DFT results

## Ni4Te3SO4 (I4mm), spins alternating (110) planes
PBEsol results
electronic density of states near the Fermi level (within about 0.4 eV): 0.651 states/eV per atom
spin polarization ratio near the Fermi energy: -12.29 %
largest atomic spin magnetic moment: 0.878 Bohr magnetons
E − E(FM start): 0.02 meV per Ni atom

## ThMn2Si2 (I4/mmm), spins parallel
HSEsol results
electronic density of states near the Fermi level (within about 0.4 eV): 0.414 states/eV per atom
spin polarization ratio near the Fermi energy: -45.49 %
largest atomic spin magnetic moment: 3.381 Bohr magnetons
measured: ThMn2Si2 (tetragonal, I4/mmm): ordered moment = 1.75 μB (for Mn)

## RhCo3Ni2Ga6 (I4/mmm)
r2SCAN results
electronic density of states near the Fermi level (within about 0.4 eV): 0.342 states/eV per atom
spin polarization ratio near the Fermi energy: 10.56 %
largest atomic spin magnetic moment: 1.162 Bohr magnetons

## Ca4ZnCd (P4/nmm)
vdW-DF-cx results
electronic density of states near the Fermi level (within about 0.4 eV): 0.758 states/eV per atom

## Cu2CdGeS2Te2 (Ama2), +1.6% biaxial strain in the (100) plane
WC results
electronic density of states near the Fermi level (within about 0.4 eV): 0.170 states/eV per atom

## Ag2Cr2TiSe6 (P-31m)
LDA results
electronic density of states near the Fermi level (within about 0.4 eV): 0.313 states/eV per atom
spin polarization ratio near the Fermi energy: 19.65 %
largest atomic spin magnetic moment: 2.642 Bohr magnetons

## Pd3Ni3Ag2AuSn6 (R3), +1% biaxial strain in the (10-10) plane
HSEsol results
electronic density of states near the Fermi level (within about 0.4 eV): 0.264 states/eV per atom
strain energy Es: 1.821 meV/atom
half-trace of the in-plane stress tensor (compression negative): 1.804 GPa

## IrNi3Ge2 (P3m1)
WC results
electronic density of states near the Fermi level (within about 0.4 eV): 0.607 states/eV per atom

## Sc8Ru6CoRh (Cmmm)
WC results
electronic density of states near the Fermi level (within about 0.4 eV): 0.830 states/eV per atom

## C6H12AgN2O8 (P-1)
r2SCAN+SOC results
remark: doubtful: the average over energy may be far from the value at the Fermi level itself, and can even change the other way
electronic density of states near the Fermi level (within about 0.4 eV): 0.097 states/eV per atom

## ZrTa2Fe3 (P4/mmm), spins ferromagnetic
r2SCAN results
electronic density of states near the Fermi level (within about 0.4 eV): 0.708 states/eV per atom
spin polarization ratio near the Fermi energy: 29.43 %
largest atomic spin magnetic moment: 1.443 Bohr magnetons

## MoPb3S6Se2 (C2/m)
SCAN+rVV10 results
electronic density of states near the Fermi level (within about 0.4 eV): 0.652 states/eV per atom